DFT results

crystal; space group; system; theory; remark; result
clean (0001) surface of ruthenium; -; "O atom (in C5H7O2; bonded to C, and to Ru of the surface; O-C 1.25 Å, O-surface Ru 2.13 Å) of the adsorbed product of the step Cu(acac)2 → Cu(acac)* + acac*, coverage 0.99 per nm²"; r²SCAN ΔSCF on r²SCAN+rVV10 geometries; "its lab check passed, but had no case like this; the product may have lower forms"; binding energy of the O 1s photoemission line (zero at the Fermi level, calibrated using one measured line) 531.30 eV
isolated He⁰–Ni⁰ atom pair; -; lowest electronic state found, relative to the separate atoms; scalar-relativistic LDA; not checked against measurements; "interatomic potential at 0.25 Å 761.3 eV; interatomic potential at 0.3 Å 489.4 eV; interatomic potential at 0.35 Å 326.1 eV; interatomic potential at 0.4 Å 224.6 eV; interatomic potential at 0.45 Å 159.3 eV; interatomic potential at 0.5 Å 115.8 eV"
Au (fcc) sigma-9 (221)[1-10] symmetric tilt boundary containing K; -; one solute atom per 0.77 nm²; DFT (r2SCAN); only its sign was checked against measurements; "ΔW_sep per solute atom (Rice-Wang), solute at the most stable site of either fracture surface, negative for embrittlement -1.65 eV; solute-induced change in work of separation, with the solute at its most stable site on either fracture surface -0.35 J m-2"
(101) surface of α-cristobalite SiO2 with a single-silanol density of 4.9 nm⁻²; -; "etch step (*O)HfF3 + HCl(g) → *OH + HfClF3(g) (HCl breaking the last Hf-O back bond; once the site has reacted with 2 HF; Hf in place of the reacting Si atom; the site also has a dative bond to *OH), 1.63 nm² cell"; r²SCAN+rVV10; "the reference surface relaxed to a lower form; the saddle covers only a later part of the step; charges from the smooth valence density"; "net atomic charge of the reacting Hf in the TS from Bader analysis 2.73 e; net atomic charge of the reacting Cl in the TS from Bader analysis -0.53 e; net atomic charge of the reacting H in the TS from Bader analysis 0.49 e"
amorphous Ta2O5 with 4.7 OH per 100 Å² of surface; -; "reaction C5H13O3Si* + H2 → C5H14O3Si + H* at a full inhibitor layer of trimethoxy(propyl)silane (bound by Si(nPr)(OMe)3 + H* → SiC5H13O2* + CH4O; 1.6 per nm²), 1.27 nm² cell"; r²SCAN+rVV10; "this method missed its lab check on layers' densities and losses; one patch of a glass that a learned potential made; the slab has a lower form"; "reaction barrier from the adsorbed state 1.85 eV; apparent activation energy relative to the separated reactants 1.80 eV; ΔE, separated reactants → adsorbed products 1.71 eV; ΔE_r for non-interacting reactants going to non-interacting products 3.02 eV; by-product desorption energy 1.31 eV"
fluorinated α-Al2O3(0001), with 10.2 F per nm²; -; reaction Al* + 3 F* + 2 Zn(C2H5)2(g) → Al vacancy + AlF(C2H5)2(g) + 2 ZnF(C2H5)(g) at a top Al atom (originally bonded to 3 F and 3 O), in a rebuilt form of the surface, 1.37 nm² cell; ωB97M-V//r²SCAN+rVV10; "r2SCAN+rVV10 missed its lab check on which materials etch; the starting site has a lower form; the surface has many rebuilt forms, and lower ones may exist"; overall energy of reaction per atom etched 5.93 eV
missing oxygen atom in amorphous Ga-Zn oxide with an Ga-to-Zn atomic ratio of 1:1; -; 162-atom sample no. 5; HISS + transition-state theory with r²SCAN prefactors; "a learned potential made the glass; not checked against measurements; the highest saddle's energy is only estimated; a lower path may be missing"; "E_a(D) of the defect (q = +2, 100–400 °C) 1.73 eV; lg(D_0 / cm² s⁻¹), charge state +2, Arrhenius fit over 100–400 °C -0.3"
interstitial H in amorphous Ga-Zn oxide (Ga:Zn = 1:2); -; charge -1, as a hydroxyl whose O is bonded to Ga at 1.94 Å, Ga at 1.99 Å, with the next O 2.0 Å from H; DFT (r2SCAN); "a learned potential made the glass; this method's wavenumbers just missed their lab check"; "harmonic O-H stretching frequency 3562 1/cm; length of the O–H bond 0.974 Å; Bader charge on H 0.59 e"
O_Rh defect 0.2 Å beneath the Al/Rh-terminated (110) surface of RhAl; -; O relaxes off the site; RPBE on rescaled rev-vdW-DF2 geometries; "the same calculation in rev-vdW-DF2 missed its lab check on pure metals; metastable, as the impurity lies lower away from the site; reference state: run without spin, though it may be magnetic"; energy change on moving the impurity to this site from an equivalent site 4.3 Å below the surface -1.13 eV
w-aluminium nitride; -; complex formed by an interstitial H atom and a Ti-for-Al substitution (H(i)–Ti(Al)), in its lowest form at each charge; DD-r²SCAN; not checked against measurements; "relaxation volume ΔV_rel of the -1 charge state, Fermi energy at the valence band edge 8.6 Å³; relaxation volume of the defect with charge -1, electron chemical potential at the CBM 1.6 Å³; change in formation energy per unit tensile biaxial strain in the (001) plane for charge state -1 with the Fermi level at the valence band maximum -280 meV/%; strain coefficient of the formation energy for uniaxial stress along [100], tension positive, charge state q = -1, E_F = VBM -100 meV/%"
indium gallium zinc oxide; P2/m, #10; interstitial F atom (F(i)), with its cations ordered, net spin 3 μB at charge +2 and 2 μB at charge +1, in a metastable form at charge +1; hybrid DFT (HSE06); the same atoms are lower as another defect; "offset ΔQ of the potential energy curve minima for charge states +2 and +1 3.45 amu^½ Å; largest atom displacement on changing charge state, +2/+1 0.22 Å"
an isolated pair of neutral F and Zr atoms; -; lowest electronic state found, head-on collision, by centre-of-mass energy; scalar-relativistic ωB97M-V; not checked against measurements; "classical turning point at 1 eV 1.380 Å; classical turning point at 3 eV 1.340 Å; classical turning point at 10 eV 1.238 Å; classical turning point at 30 eV 1.076 Å; classical turning point at 100 eV 0.856 Å; classical turning point at 300 eV 0.661 Å"
amorphous Si3N4 film surface with NH2 and NH site densities of 4.3 and 4.3 nm⁻², respectively; -; reaction Ru(PhEt)(Et-chd) → Ru(PhEt)* + Et-chd (Ru(PhEt)(Et-chd) = (1-ethyl-1,4-cyclohexadiene)(ethylbenzene)ruthenium), 1.16 nm² cell; optB88-vdW//r²SCAN+rVV10; "r2SCAN+rVV10 missed its lab check on barriers; a lower path may exist; an approximate top, which may be no true saddle; its edge-sharing tetrahedra may be unusually reactive; one patch of a glass that a learned potential made; the slab has a lower form"; apparent activation energy relative to the separated reactants 0.95 eV
gas-phase reaction e + YCl3(AsH3) → YCl2(AsH3) + Cl⁺ + 2e; -; -; CCSD(T)//ωB97X-D3(BJ); not checked against measurements; thermodynamic threshold (T = 0 K) 18.61 eV
hafnium orthosilicate; I4_1/amd, #141; interstitial W atom (W(i)); DFT (r2SCAN); -; "W–O nearest-neighbour bond length for charge +6 1.77 Å; W–O nearest-neighbour bond length for charge +5 1.77 Å; W–O nearest-neighbour bond length for charge +3 2.03 Å; W–O nearest-neighbour bond length for charge +2 2.09 Å; W–O nearest-neighbour bond length for charge +1 2.16 Å; W–O nearest-neighbour bond length for charge 0 2.18 Å"
reaction AsH2Br(g) → AsH2(g) + Br(g); -; -; CCSD(T)//ωB97X-D3(BJ); not checked against measurements; bond dissociation energy at 0 K 2.53 eV
elementary step WOCl3* + * → WOCl2* + Cl* on W(110); -; -; optB88-vdW//rev-vdW-DF2; "the same calculation in rev-vdW-DF2 missed its lab check; further bonds break past the saddle"; activation barrier relative to the adsorbed reactant 0.27 eV
elementary step SiCl2CH2CHCH2* → SiClCH2CHCH2* + Cl* on the Si-terminated (011) surface of PtSi (axes b < a < c); -; -; r²SCAN+rVV10//rev-vdW-DF2; the same calculation in rev-vdW-DF2 missed its lab check; activation barrier relative to the adsorbed reactant 0.08 eV
Sc-doped antipolar orthorhombic Pbca ZrO2 with 18.8% Sc on the cation sites and 4.69% charge-compensating O vacancies on the O sites; -; stress-free, one quasi-random Zr26Sc6O61 cell; DFT (PBEsol); not checked against measurements; "minimum pseudocubic lattice parameter 5.051 Å; intermediate-length cell edge in the pseudocubic setting 5.084 Å; maximum pseudocubic lattice parameter 5.162 Å"
amorphous HfO2 with 6.7 OH per nm²; -; "surface O atom (bonded to Hf, and to Si of the adsorbate; accepting an H bond from O; level with the adsorbate-free surface's top heavy atom) beside the adsorbed product of the step O-H* + SiMe3(NMe2) → O-SiMe3* + HNMe2, coverage 0.84 per nm²"; HSE06 ΔSCF on r²SCAN+rVV10 geometries; "its lab check passed, but had no case like this; one small patch, and a learned potential made the glass; the product may have lower forms"; "binding energy E_b of the oxygen 1s level with respect to the vacuum level of the surface without adsorbates (calibrated to one measured line) 534.85 eV; E_B(O 1s) − E_B(substrate O 1s) 0.50 eV"
interstitial N in a stack of monoclinic HfO2(010) between TiN(001) electrodes; -; 2.1 Å from the electrode's outer plane at interface 1, 9.4×10¹³ per cm²; DFT (r2SCAN); "one site in one model; the defect moves or rebonds away from this site; includes a wider rearrangement of the stack; only its sign was checked against measurements"; ΔΦ_B,n (> 0 when the effective work function increases) 0.52 eV
Tm-doped polar orthorhombic HfO2 (Pca2₁) with Tm on 12.5% of cation sites and charge-compensating vacancies on 3.12% of O sites; -; stress-free, one quasi-random Hf28Tm4O62 cell; DFT (LDA); not checked against measurements; "Hill average of the bulk modulus, K_H 226 GPa; shear modulus G (VRH) 95 GPa"
the gas-phase dissociation VO(NH2)⁻ → VO⁻ + NH2; -; -; ωB97M-V//ωB97X-D3(BJ); not checked against measurements; dissociation energy at 0 K 3.47 eV
Ga2O3 in the amorphous phase; -; "Ga atom (bonded to 5 O; 2.54 Å from the defect) at interstitial H (charge -1; as a hydroxyl; nearest metals Ga at 2.0 Å, Ga at 2.5 Å, Ga at 2.5 Å, Ga at 3.1 Å and Ga at 3.7 Å)"; DFT (r2SCAN); "such values missed their lab check; a learned potential made the glass; metals trap two of the electrons, and in HSE06 such forms are almost never as stable as charge +1"; "⁷¹Ga C_Q 19.6 MHz; EFG tensor asymmetry 0.37"
CF⁺ formation from gaseous FCN⁺ by neutral loss of N; -; parent molecule: cyanogen fluoride; ωB97M-V//ωB97X-D3(BJ); not checked against measurements; dissociation energy at 0 K 3.27 eV
elementary step CH3CHCH* → CH3CCH* + H* on the Si-terminated (011) surface of IrSi (axes b < a < c); -; -; harmonic transition-state theory on RPBE//rev-vdW-DF2; -; "log10 k_f(200 °C) in s⁻¹ 3.2; log10 k_f(300 °C) in s⁻¹ 5.0; log10 k_f(400 °C) in s⁻¹ 6.2; log10 of the reverse rate constant in s⁻¹ at 300 °C, per site at unit coverages 5.8"
monoclinic (P21/c) ZrO2 with Al on 6.25% of the cation sites, Ge on 3.12% of the cation sites and compensating vacancies on 1.56% of the O sites; -; stress-free, one quasi-random Zr29Al2GeO63 cell; hybrid DFT (HSE06); not checked against measurements; one third of the trace of the optical dielectric tensor 4.40
amorphous indium-gallium oxide (1:5 In:Ga); -; "Ga atom (neighbours O at 1.85, 1.88 and 1.90 Å; nearest metal Ga at 3.18 Å; 2.13 Å from the defect) with the most spin in its sphere at interstitial H (charge 0; as a hydroxyl; nearest metals Ga at 2.1 Å, Ga at 2.4 Å, In at 2.7 Å, Ga at 2.7 Å and Ga at 3.3 Å)"; LAK on r²SCAN geometries; "not checked against measurements; a learned potential made the glass; the isotropic part lacks core polarization; this form is never the stable one in HSE06"; "isotropic hyperfine coupling a_iso of gallium-69 3010 MHz; gallium-69 principal hyperfine value of least magnitude 2925 MHz; principal value of A(⁶⁹Ga) with the second-largest magnitude 2927 MHz; ⁶⁹Ga hyperfine coupling A_zz (largest-magnitude principal value) 3177 MHz"
4H-SiC(0001) with bilayer steps and an adsorbed H layer; -; reaction SiH3(g) + H* → SiH4(g) (abstraction by a radical) at a surface C atom at a step's edge, 2.62 nm² cell; ωB97M-V//r²SCAN+rVV10 with a CCSD(T) cluster correction; not checked against measurements; "binding energy before reaction (negative if bound) -0.24 eV; energy change on going from the separated reactants to the separated products 0.51 eV; E_rxn with the gaseous product still adsorbed, relative to the separated reactants 0.25 eV; product desorption energy 0.26 eV"
monoclinic (P21/c) HfO2 with Ce on 6.25% of the cation sites, with the dopants filling adjacent cation planes in turn, normal to the polar phase's c axis; -; stress-free, Hf30Ce2O64 cell; DFT (PBEsol); not checked against measurements; one third of the trace of the optical dielectric tensor 5.11
O interstitial in amorphous In-Ga-O (In:Ga = 2:1); -; at a site where it rests at charge 0 as a peroxide ion, with O bonded to Ga at 1.98 Å, In at 2.26 Å, and O bonded to In at 2.22 Å, In at 2.24 Å; hybrid DFT (HSE06); "a learned potential made the glass; not checked against measurements, and a related check on crystals missed; one site in one model"; ε(0/-2) − E_v 1.65 eV
gas-phase ion-pair formation e⁻ + Hf(NH2)2(NMe2)2 → Hf(NH2)(NMe2)2⁺ + NH2⁻ + e⁻; -; -; B2GP-PLYP-D3(BJ)//ωB97X-D3(BJ); not checked against measurements; thermodynamic threshold (T = 0 K) 9.32 eV